Computed values

amorphous InGaZnO4 (cooled at 3 K/ps), O atom (neighbours Ga at 1.79 Å (which has 4 O), Ga at 1.84 Å (4 O), In at 2.23 Å (6 O)), defect-free, quenched sample 5, 1 eV broadening, energy scale calibrated to ZnO's measured peak | r2SCAN with a full core hole (remark: such values missed their lab check; a learned potential made the glass) | oxygen K-edge XAS onset (0.25 Mb cross-section threshold) 531.95 eV | normalized first moment of the O K-edge XAS spectrum over 528–548 eV 538.82 eV | O K-edge XANES peak energy (peak 1 of 3) 535.4 eV | hν at the 2nd of 3 O K-edge absorption maxima 538.4 eV | energy position of peak 3 of 3 in the O K-edge absorption spectrum 546.1 eV